Simulation summary

[HISS] O_i in a-Ga2O3, site whose q = 0 relaxed structure is a peroxide, Ga–O distances 1.95 and 2.10 Å to one O and 1.93 and 2.01 Å to its partner, n-type limit with EF at the CBM, ½O2 reservoir (remark: a learned potential made the glass; not checked against measurements, and a related check on crystals missed; a single hole may be bound too weakly; one site in one model): formation energy (charge -1) = -1.16 eV
[optB88-vdW//rev-vdW-DF2] atomic P on Rh(111) (remark: the same calculation in rev-vdW-DF2 missed its lab check): formation energy (against PH3(g) and H2(g)) = -2.18 eV
[RPBE//rev-vdW-DF2] CCH2OH on Ru(0001) (remark: the same calculation in rev-vdW-DF2 missed its lab check): formation energy (against CH4(g), H2O(g) and H2(g)) = 2.78 eV
[HSE06] Cl on O's site in amorphous In-Ga-Zn oxide (In:Ga:Zn = 4:2:3), at an O site originally bonded to In at 2.05 Å, In at 2.10 Å, In at 2.11 Å, Fermi level at the conduction band minimum, against ½Cl2 and ½O2 (remark: a learned potential made the glass; not checked against measurements; one site in one model; in a larger cell the conduction band may take its electrons; includes a lasting rearrangement of the glass): formation energy (charge -1) = 3.33 eV
[DD-PBE0] doubly H-occupied O vacancy in amorphous indium zinc oxide (In/Zn = 2/1), site-averaged, EF at the CBM, relative to ½O2 and ½H2 (remark: a learned potential made the glass; not checked against measurements): formation energy (charge +2) = 1.88 eV, formation energy (charge 0) = 3.38 eV
[HISS] self-trapped holes (peroxide, charge state +2) in amorphous In-Zn-O (In:Zn = 1:2), on atoms within a few Å of an O site at the top of the valence band, originally bonded to Zn at 1.91 Å, Zn at 2.00 Å, In at 2.11 Å, Zn at 2.40 Å, Fermi level at the conduction band minimum, against the perfect film (remark: a learned potential made the glass; not checked against measurements, and a related check on crystals missed; one site in one model): formation energy (charge +2) = 3.44 eV
[rev-vdW-DF2] Ni(CH2CCH2)Cp adsorbed on Si-terminated NiSi2(111) (remark: this method missed its lab check): formation energy (against Ni(s), CH4(g) and H2(g)) = 7.92 eV
[HSE06] interstitial H in amorphous In-Ga-Zn oxide (In:Ga:Zn = 2:1:3), mean over sites, Fermi level at the conduction band minimum, against ½H2 (remark: a learned potential made the glass; not checked against measurements): formation energy (charge +1) = -0.81 eV, formation energy (charge -1, counting only the hydride at -1) = 1.21 eV
[RPBE//rev-vdW-DF2] CH2C(C)CH(ads) on nitrogen-terminated ε-TaN(10-11) (remark: the same calculation in rev-vdW-DF2 missed its lab check): formation energy (against CH4(g) and H2(g)) = 5.39 eV
[rev-vdW-DF2] Ti(CH3NCH2)(N(CH3)2) adsorbed on Al-terminated γ-TiAl(110) (remark: this method missed its lab check): formation energy (against Ti(s), CH4(g), NH3(g) and H2(g)) = 1.38 eV
[r2SCAN] O-site Cl dopant in amorphous InGaZnO (In/Ga/Zn = 2/1/1), site-averaged, EF at the CBM, relative to ½Cl2 and ½O2 (remark: a learned potential made the glass; not checked against measurements; some of its traps are shallow in r2SCAN, and may ionise in a larger cell): formation energy (charge -1) = 3.04 eV
[rev-vdW-DF2] MoO2(CH3)Br on Mo(110) (remark: this method missed its lab check): formation energy (against Mo(s), HBr(g), CH4(g), H2O(g) and H2(g)) = -3.85 eV
[r2SCAN] fluorine-on-oxygen substitutional defect in InGaZnO4 (amorphous, 270 K/ps cooling), for EF at the conduction band minimum and ½F2 and ½O2 reservoirs, at the oxygen site formerly bound to gallium at 1.90 and 2.04 Å and indium at 2.12 and 2.30 Å (remark: a learned potential made the glass; not checked against measurements; one site in one model): formation energy (charge +1) = -1.00 eV
[rev-vdW-DF2] CFO on W(110) (remark: this method missed its lab check): formation energy (against H2O(g), CH4(g), HF(g) and H2(g)) = 0.72 eV
[optB88-vdW//rev-vdW-DF2] SiI2N(CH3)2 adsorbed on Si-terminated TiSi(210) (axes b < c < a) (remark: the same calculation in rev-vdW-DF2 missed its lab check; some starts fell apart, so it may be short-lived): formation energy (against CH4(g), NH3(g), SiH4(g), HI(g) and H2(g)) = -2.31 eV
[RPBE//rev-vdW-DF2] SiClN(CH3)2 on (110)-oriented tetragonal MoSi2 with a mixed Mo/Si terminating layer (remark: the same calculation in rev-vdW-DF2 missed its lab check): formation energy (against CH4(g), NH3(g), SiH4(g), HCl(g) and H2(g)) = 0.85 eV